Calculated properties

| Crystal | Space group | System | Theory | Remark | Result |
|---|---|---|---|---|---|
| rhombohedral IGZO | R3m | iron replacing gallium, ordered supercell, q = 0, 5 unpaired spins, defect density 1e20 cm⁻³ | PBEsol (partly with r2SCAN force constants) + T-matrix and Boltzmann transport | the same calculation in r2SCAN missed its lab check; leaves out scattering by the defect's spin or reorientation; the real, disordered material conducts heat much less well | mean phonon-defect scattering rate τ⁻¹ at a frequency of 0.5 THz 0.0012 ns⁻¹; mean phonon-defect scattering rate τ⁻¹ at a frequency of 1 THz 0.018 ns⁻¹; mean phonon-defect scattering rate τ⁻¹ at a frequency of 1.5 THz 0.083 ns⁻¹; mean phonon-defect scattering rate τ⁻¹ at a frequency of 2 THz 0.28 ns⁻¹; mean phonon-defect scattering rate τ⁻¹ at a frequency of 3 THz 1.9 ns⁻¹; mean phonon-defect scattering rate τ⁻¹ at a frequency of 4 THz 3.5 ns⁻¹ |
| 3C-carborundum | - | copper replacing carbon, 1×10²⁰ cm⁻³ defects in the +3 charge state, Cu displaced on relaxation into an interstitial–vacancy-like pair, without phonon–carrier scattering | HSE06 (partly with r2SCAN force constants) + T-matrix and Boltzmann transport | the same calculation in r2SCAN missed its lab check on dopants that give free carriers; the defect's scattering is probably a little low; from a small supercell, whose images affect the defect strongly | mean phonon-defect scattering rate τ⁻¹ at a frequency of 2 THz 0.98 ns⁻¹; mean phonon-defect scattering rate τ⁻¹ at a frequency of 3 THz 15 ns⁻¹; mean phonon-defect scattering rate τ⁻¹ at a frequency of 4 THz 260 ns⁻¹; mean phonon-defect scattering rate τ⁻¹ at a frequency of 6 THz 130 ns⁻¹; mean phonon-defect scattering rate τ⁻¹ at a frequency of 8 THz 180 ns⁻¹; mean phonon-defect scattering rate τ⁻¹ at a frequency of 12 THz 140 ns⁻¹ |
| diamond (carbon) | - | copper interstitial, q = +1, defect density 1×10²⁰ cm⁻³, without phonon-carrier scattering | PBEsol (partly with r2SCAN force constants) + T-matrix and Boltzmann transport | the same calculation in r2SCAN missed its lab check on dopants that give free carriers; from a small supercell, whose images affect the defect strongly; rough, as a distortion around the defect is nearly unstable | mean phonon-defect scattering rate τ⁻¹ at a frequency of 4 THz 30 ns⁻¹; mean phonon-defect scattering rate τ⁻¹ at a frequency of 6 THz 27 ns⁻¹; mean phonon-defect scattering rate τ⁻¹ at a frequency of 8 THz 45 ns⁻¹; mean phonon-defect scattering rate τ⁻¹ at a frequency of 12 THz 180 ns⁻¹; mean phonon-defect scattering rate τ⁻¹ at a frequency of 16 THz 280 ns⁻¹; mean phonon-defect scattering rate τ⁻¹ at a frequency of 24 THz 190 ns⁻¹ |